Y$_{2}$O$_{3}$ in non-crystalline form, reaction Y-O + NH3 → Y-NH2 + H-O of one molecule with one Y-O bond, arithmetic mean across 3 typical bonds
functional: r2SCAN on r2SCAN+rVV10 geometries
remark: barely checked against measurements; a learned potential made the glass; probably about 0.2 eV too low, to judge by coupled cluster on molecules; the search is unsure in glasses with a metal; many such bonds gave no path; at some sites the attacked bond doesn't fully break; at some sites it includes a lasting rearrangement of the glass
transition-state energy (relative to the free gas and the empty glass): 1.95 eV

amorphous Si$_{40}$C$_{44}$H$_{60}$ (SiC:H, [H] = 42 at.%), reaction Si-C + H2S → Si-SH + H-C of one molecule with one Si-C bond, at one 1.89 Å Si–C bond chosen for a low-energy product, with the attacked Si bonded to 4 C and the leaving C bonded to 1 H and 3 Si at 84°, 113° and 116° to the bond
functional: PBE0-D3(BJ) on r2SCAN+rVV10 geometries
remark: barely checked against measurements; the glass is a bond-switching model; probably about 0.2 eV too low, to judge by coupled cluster on molecules; the highest of 2 saddles
transition-state energy (relative to the free gas and the empty glass): 1.79 eV
activation barrier (from the molecule's lowest state beside the bond): 1.79 eV

amorphous Al3O3N, reaction Al-N + H2 → Al-H + H-N of one molecule with one Al-N bond, at one 1.97 Å bond picked as typical, with the attacked Al bonded to 3 O and 2 N, and the leaving N to 4 Al at angles of 88°, 98° and 124° to the bond
functional: PBE0-D3(BJ) on r2SCAN+rVV10 geometries
remark: barely checked against measurements; a learned potential made the glass; other bonds change too; probably about 0.2 eV too low, to judge by coupled cluster on molecules; the search is unsure in glasses with a metal
transition-state energy (relative to the free gas and the empty glass): 2.55 eV
activation barrier (from the molecule's lowest state beside the bond): 1.71 eV

HfSiO$_{4}$ in non-crystalline form, reaction Hf-O + H2S → Hf-SH + H-O of one molecule with one Hf-O bond, lowest value found among bonds of this type
functional: rev-vdW-DF2 on r2SCAN+rVV10 geometries
remark: barely checked against measurements; a learned potential made the glass; probably about 0.2 eV too low, to judge by coupled cluster on molecules; the search is unsure in glasses with a metal; the attacked bond doesn't fully break; a higher saddle may lie on the way
transition-state energy (relative to the free gas and the empty glass): -0.13 eV

low-density amorphous SiO$_{2}$ network, reaction Si-O + NH3 → Si-NH2 + H-O of one molecule with one Si-O bond, scission of a representative 1.63 Å bond, with 4 O around the attacked silicon and 2 Si subtending 127° at the leaving oxygen
functional: PBE0-D3(BJ) on r2SCAN+rVV10 geometries
remark: barely checked against measurements; the glass is a bond-switching model; probably about 0.2 eV too low, to judge by coupled cluster on molecules
transition-state energy (relative to the free gas and the empty glass): 1.90 eV

Al$_{2}$SiO$_{5}$ in non-crystalline form, reaction Al-O + HCl → Al-Cl + H-O of one molecule with one Al-O bond, one representative scissile bond (1.81 Å), attacked Al centre bound to 4 O, leaving-group O bound to 1 Si and 2 Al at 112° and 122° to the scissile bond
functional: r2SCAN+rVV10
remark: barely checked against measurements; a learned potential made the glass; other bonds change too; probably about 0.2 eV too low, to judge by coupled cluster on molecules; the search is unsure in glasses with a metal
transition-state energy (relative to the free gas and the empty glass): 1.94 eV

hydroxylated m-HfO$_{2}$($\bar{1}$11) (2.3 terminal OH nm⁻², 2.3 bridging OH nm⁻²), reaction Cr(CO)6 → Cr(CO)5* + CO (neutral ligand's displacement), 1.31 nm² surface cell
functional: HSE06-D3(BJ)//r2SCAN+rVV10
remark: not checked against measurements; the barrier may be largely the molecule's release from another site
transition-state energy (relative to the separated reactants): 0.64 eV
reverse barrier (from the adsorbed products): 1.16 eV

amorphous GeSe2, reaction Ge-Se + H2O → Ge-OH + H-Se of one molecule with one Ge-Se bond, at one 2.39 Å bond picked as typical, with the attacked Ge bonded to 4 Se, and the leaving Se to 2 Ge at an angle of 78° to the bond
functional: r2SCAN+rVV10
remark: barely checked against measurements; a learned potential made the glass; probably about 0.2 eV too low, to judge by coupled cluster on molecules; the highest of 2 saddles
transition-state energy (relative to the free gas and the empty glass): 1.07 eV
activation barrier (from the molecule's lowest state beside the bond): 1.47 eV

amorphous LaAlO3, reaction Al-O + NH3 → Al-NH2 + H-O of one molecule with one Al-O bond, mean over 3 typical bonds
functional: r2SCAN+rVV10
remark: barely checked against measurements; a learned potential made the glass; probably about 0.2 eV too low, to judge by coupled cluster on molecules; the search is unsure in glasses with a metal; at some sites the attacked bond doesn't fully break; at some sites it includes a lasting rearrangement of the glass
transition-state energy (relative to the free gas and the empty glass): 2.08 eV

amorphous SiCN:H dielectric whose H atomic fraction is 21% (represented by Si$_{46}$N$_{32}$C$_{26}$H$_{28}$), reaction Si-C + H2 → Si-H + H-C of one molecule with one Si-C bond, at a representative 1.96 Å Si–C bond, with the attacked Si coordinated by 3 N and 1 C, and the leaving C by 4 Si at 111°, 122° and 127° to that bond
functional: PBE0-D3(BJ) on r2SCAN+rVV10 geometries
remark: barely checked against measurements; the glass is a bond-switching model; other bonds change too; this glass's gap and easiest reactions may be those of defects; probably about 0.2 eV too low, to judge by coupled cluster on molecules
transition-state energy (relative to the free gas and the empty glass): 2.41 eV
activation barrier (from the molecule's lowest state beside the bond): 2.38 eV

BPSG oxide with atomic ratios B/Si = 3/14 and P/Si = 2/14 (simulation cell Si$_{28}$B$_{6}$P$_{4}$O$_{75}$), reaction Si-O + HBr → Si-Br + H-O of one molecule with one Si-O bond, arithmetic mean across 3 typical bonds
functional: r2SCAN on r2SCAN+rVV10 geometries
remark: barely checked against measurements; the glass is a bond-switching model; probably about 0.2 eV too low, to judge by coupled cluster on molecules; at some sites the attacked bond doesn't fully break
transition-state energy (relative to the free gas and the empty glass): 2.04 eV
activation barrier (from the molecule's lowest state beside the bond): 2.06 eV

amorphous SiOCN with 11 at.% H (Si$_{40}$O$_{40}$N$_{18}$C$_{10}$H$_{14}$ model), reaction Si-N + H2S → Si-SH + H-N of one molecule with one Si-N bond, one 1.72 Å bond picked for low TS energy, with 1 O and 3 N on the attacked Si and 1 H and 2 Si on the leaving N, whose other bonds make 116° and 116° with the reacting bond
functional: PBE0-D3(BJ) on r2SCAN+rVV10 geometries
remark: barely checked against measurements; the glass is a bond-switching model; probably about 0.2 eV too low, to judge by coupled cluster on molecules; the attacked bond doesn't fully break
transition-state energy (relative to the free gas and the empty glass): 0.06 eV
activation barrier (from the molecule's lowest state beside the bond): 0.65 eV

Si(110) surface with each topmost Si atom bonded to one H atom, etch step (*Si)(*SiH)2Si• + FNO(g) → (*Si)(*SiH)2SiF + NO(g) (the dangling bond taking F from FNO), 1.25 nm² surface cell
functional: RPBE//r2SCAN+rVV10
remark: r2SCAN+rVV10 missed its lab check on barriers; other bonds change too; semilocal DFT tends to lower or remove radicals' barriers
transition-state energy (relative to the separated reactants): -0.46 eV

silicon (amorphous, hydrogenated, 10 at.% H, cell formula H$_{12}$Si$_{108}$), reaction Si-Si + CH3OH → Si-OCH3 + H-Si of one molecule with one Si-Si bond, scission of a representative 2.36 Å Si–Si bond, attacked end attached to 4 Si, leaving end to 4 Si at 88°, 102° and 111° relative to the scissile bond
functional: rev-vdW-DF2 on r2SCAN+rVV10 geometries
remark: barely checked against measurements; a learned potential made the glass; some cells of the glass have a lower form; probably about 0.2 eV too low, to judge by coupled cluster on molecules; the highest of 3 saddles
transition-state energy (relative to the free gas and the empty glass): 2.83 eV

SrTiO$_{3}$ in non-crystalline form, reaction Sr-O + NH3 → Sr-NH2 + H-O of one molecule with one Sr-O bond, one site picked for a low TS, d(Sr–O) = 2.41 Å, CN(attacked Sr) = 7 O, CN(leaving O) = 2 Ti + 1 Sr, angles to the bond at O = 106°, 159°
functional: r2SCAN+rVV10
remark: barely checked against measurements; a learned potential made the glass; other bonds change too; probably about 0.2 eV too low, to judge by coupled cluster on molecules; the search is unsure in glasses with a metal; the attacked bond doesn't fully break
transition-state energy (relative to the free gas and the empty glass): 0.39 eV

amorphous MgSiO3, reaction Mg-O + NH3 → Mg-NH2 + H-O of one molecule with one Mg-O bond, at one 1.88 Å bond picked for a low product, with the attacked Mg bonded to 4 O, and the leaving O to 1 Si and 2 Mg at angles of 118° and 119° to the bond
functional: r2SCAN on r2SCAN+rVV10 geometries
remark: barely checked against measurements; a learned potential made the glass; other bonds change too; probably about 0.2 eV too low, to judge by coupled cluster on molecules; the search is unsure in glasses with a metal; the attacked bond doesn't fully break
transition-state energy (relative to the free gas and the empty glass): 1.29 eV
activation barrier (from the molecule's lowest state beside the bond): 2.23 eV

amorphous GeS2, reaction S-S + HCl → S-Cl + H-S of one molecule with one S-S bond, mean over 2 typical bonds
functional: rev-vdW-DF2 on r2SCAN+rVV10 geometries
remark: barely checked against measurements; a learned potential made the glass; probably about 0.2 eV too low, to judge by coupled cluster on molecules; many such bonds gave no path; the molecule may have easier ways to react
transition-state energy (relative to the free gas and the empty glass): 1.31 eV
activation barrier (from the molecule's lowest state beside the bond): 1.54 eV

Si$_{0.5}$Ge$_{0.5}$(100)(2×1) with one Cl per dimer atom, etch step Cl(g) → Cl (on its neighbour Si), with none of the surface's bonds parted (the first reaction of Cl• near the Ge-Si back bond of (*Si)2(*SiCl)GeCl), near the site: one Si atom starts bonded to Si at 2.35, Ge at 2.38, Ge at 2.40, Ge at 2.40 Å, 1.22 nm² cell
functional: r2SCAN+rVV10
remark: this method missed its lab check on barriers; another bond may react more easily; its electronic state is in doubt; one random arrangement of the alloy; semilocal DFT tends to lower or remove radicals' barriers; the etchant has already bound at the start; the saddle may be that of another motion; without the halogen atom's spin-orbit coupling
transition-state energy (relative to the separated reactants): -1.55 eV

(0001)-oriented β-Si$_{3}$N$_{4}$ covered by NH$_{2}$ and NH species at respective areal densities of 6.0 and 6.0 per nm², etch step (*N)SiF3 + HCl(g) + NH3(g) → *NH + NH3(g) + SiClF3(g) (HCl breaking the last Si-N back bond, with NH3 as the proton's relay; once the site has reacted with 2 HF), 1.50 nm² surface cell
functional: RPBE//r2SCAN+rVV10
remark: r2SCAN+rVV10 missed its lab check on barriers; a higher saddle may lie on the way
transition-state energy (relative to the separated reactants): 0.65 eV
reverse barrier (from the adsorbed products): 1.28 eV

amorphous La2Si2O7, reaction Si-O + H2S → Si-SH + H-O of one molecule with one Si-O bond, at one typical bond
functional: PBE0-D3(BJ) on r2SCAN+rVV10 geometries
remark: barely checked against measurements; a learned potential made the glass; probably about 0.2 eV too low, to judge by coupled cluster on molecules; the search is unsure in glasses with a metal; many such bonds gave no path; a higher saddle may lie on the way
transition-state energy (relative to the free gas and the empty glass): 2.20 eV

ZrO$_{2}$ in non-crystalline form, reaction Zr-O + HBr → Zr-Br + H-O of one molecule with one Zr-O bond, one bond selected for low E$_{TS}$, r = 1.96 Å, CN(attacked Zr) = 6 O, CN(leaving O) = 2 Zr, θ(Zr–O–Zr) = 146°
functional: r2SCAN on r2SCAN+rVV10 geometries
remark: barely checked against measurements; a learned potential made the glass; other bonds change too; probably about 0.2 eV too low, to judge by coupled cluster on molecules; the search is unsure in glasses with a metal
transition-state energy (relative to the free gas and the empty glass): 1.71 eV

OSG (SiCOH) with a Si-CH$_{2}$-Si to Si-O-Si ratio of 1:3 (Si$_{32}$C$_{16}$O$_{48}$H$_{32}$ cell), reaction Si-O + H2S → Si-SH + H-O of one molecule with one Si-O bond, scission of a representative 1.62 Å bond, with 4 O around the attacked silicon and 2 Si subtending 136° at the leaving oxygen
functional: r2SCAN on r2SCAN+rVV10 geometries
remark: barely checked against measurements; the glass is a bond-switching model; probably about 0.2 eV too low, to judge by coupled cluster on molecules; leaves out any barrier to the bond's final parting
transition-state energy (relative to the free gas and the empty glass): 2.59 eV
activation barrier (from the molecule's lowest state beside the bond): 1.90 eV

H-free amorphous silicon oxycarbide with 9 at.% C (Si$_{42}$C$_{10}$O$_{64}$ model), reaction Si-C + H2S → Si-SH + H-C of one molecule with one Si-C bond, at a representative 1.89 Å Si–C bond, with the attacked Si coordinated by 2 O and 2 C, and the leaving C by 4 Si at 82°, 112° and 120° to that bond
functional: r2SCAN+rVV10
remark: barely checked against measurements; the glass is a bond-switching model; probably about 0.2 eV too low, to judge by coupled cluster on molecules
transition-state energy (relative to the free gas and the empty glass): 3.28 eV
activation barrier (from the molecule's lowest state beside the bond): 3.69 eV

WO$_{3}$ in non-crystalline form, reaction W-O + H2 → W-H + H-O of one molecule with one W-O bond, arithmetic mean across 3 typical bonds
functional: PBE0-D3(BJ) on r2SCAN+rVV10 geometries
remark: barely checked against measurements; a learned potential made the glass; its cells are open ones, with large voids; probably about 0.2 eV too low, to judge by coupled cluster on molecules; the search is unsure in glasses with a metal; reducing the cations instead may be far more favourable; at some sites the attacked bond doesn't fully break
transition-state energy (relative to the free gas and the empty glass): 1.74 eV

InGaZnO$_{4}$ in non-crystalline form, reaction In-O + H2 → In-H + H-O of one molecule with one In-O bond, arithmetic mean across 3 typical bonds
functional: r2SCAN on r2SCAN+rVV10 geometries
remark: barely checked against measurements; a learned potential made the glass; probably about 0.2 eV too low, to judge by coupled cluster on molecules; the search is unsure in glasses with a metal; reducing the cations instead may be far more favourable
transition-state energy (relative to the free gas and the empty glass): 1.75 eV

Nb$_{2}$O$_{5}$ in non-crystalline form, reaction Nb-O + H2S → Nb-SH + H-O of one molecule with one Nb-O bond, scission of a representative 2.01 Å bond, with 5 O around the attacked niobium and 2 Nb subtending 141° at the leaving oxygen
functional: PBE0-D3(BJ) on r2SCAN+rVV10 geometries
remark: barely checked against measurements; a learned potential made the glass; probably about 0.2 eV too low, to judge by coupled cluster on molecules; the search is unsure in glasses with a metal; the attacked bond doesn't fully break
transition-state energy (relative to the free gas and the empty glass): 0.98 eV

Si$_{2}$N$_{2}$O in non-crystalline form, reaction Si-N + H2S → Si-SH + H-N of one molecule with one Si-N bond, arithmetic mean across 3 typical bonds
functional: PBE0-D3(BJ) on r2SCAN+rVV10 geometries
remark: barely checked against measurements; a learned potential made the glass; probably about 0.2 eV too low, to judge by coupled cluster on molecules; many such bonds gave no path; at some sites the attacked bond doesn't fully break
transition-state energy (relative to the free gas and the empty glass): 3.64 eV
activation barrier (from the molecule's lowest state beside the bond): 2.89 eV

amorphous SiO_x (x = 1.75) in a supercell of composition Si$_{40}$O$_{70}$, reaction Si-Si + NH3 → Si-NH2 + H-Si of one molecule with one Si-Si bond, for a typical Si–Si bond of 2.35 Å, with 3 O and 1 Si neighbors on the attacked atom and 3 O and 1 Si on the leaving atom, whose other bonds make angles of 102°, 103° and 132° with this bond
functional: r2SCAN+rVV10
remark: barely checked against measurements; the glass is a bond-switching model; other bonds change too; probably about 0.2 eV too low, to judge by coupled cluster on molecules
transition-state energy (relative to the free gas and the empty glass): 2.36 eV
activation barrier (from the molecule's lowest state beside the bond): 2.94 eV

OSG (SiCOH) with one methyl group per Si atom (modeled as Si$_{22}$C$_{22}$O$_{33}$H$_{66}$), reaction Si-O + H2S → Si-SH + H-O of one molecule with one Si-O bond, a single 1.64 Å bond, picked for its low TS energy, between the attacked Si (bound to 3 O, 1 C) and the leaving O (bound to 2 Si, bond angle 127°)
functional: rev-vdW-DF2 on r2SCAN+rVV10 geometries
remark: barely checked against measurements; the glass is a bond-switching model; probably about 0.2 eV too low, to judge by coupled cluster on molecules
transition-state energy (relative to the free gas and the empty glass): 1.22 eV
activation barrier (from the molecule's lowest state beside the bond): 1.66 eV

amorphous SiO_x (x = 1.5) in a supercell of composition Si$_{44}$O$_{66}$, reaction Si-Si + HCl → Si-Cl + H-Si of one molecule with one Si-Si bond, low-product site with a 2.42 Å Si–Si bond, target Si bound to 2 O and 2 Si, leaving Si bound to 2 O and 2 Si inclined at 102°, 111° and 117° to the bond
functional: PBE0-D3(BJ) on r2SCAN+rVV10 geometries
remark: barely checked against measurements; the glass is a bond-switching model; other bonds change too; probably about 0.2 eV too low, to judge by coupled cluster on molecules; the highest of 3 saddles
transition-state energy (relative to the free gas and the empty glass): 1.64 eV
activation barrier (from the molecule's lowest state beside the bond): 1.80 eV

La$_{2}$Hf$_{2}$O$_{7}$ in non-crystalline form, reaction La-O + H2O → La-OH + H-O of one molecule with one La-O bond, one 2.5 Å La–O bond selected for low product energy, attacked La with 7 O neighbours, leaving O with 2 Hf and 1 La neighbours at 105° and 108° to the bond
functional: r2SCAN on r2SCAN+rVV10 geometries
remark: barely checked against measurements; a learned potential made the glass; other bonds change too; probably about 0.2 eV too low, to judge by coupled cluster on molecules; the search is unsure in glasses with a metal; the attacked bond doesn't fully break; the energy may include a settling of the glass
transition-state energy (relative to the free gas and the empty glass): 0.08 eV

ZnSnO$_{3}$ in non-crystalline form, reaction Zn-O + H2O → Zn-OH + H-O of one molecule with one Zn-O bond, at one 1.98 Å bond picked for a low product, with the attacked Zn bonded to 5 O, and the leaving O to 2 Zn and 2 Sn at angles of 94°, 102° and 108° to the bond
functional: r2SCAN on r2SCAN+rVV10 geometries
remark: barely checked against measurements; a learned potential made the glass; other bonds change too; probably about 0.2 eV too low, to judge by coupled cluster on molecules; the search is unsure in glasses with a metal; the attacked bond doesn't fully break
transition-state energy (relative to the free gas and the empty glass): 1.33 eV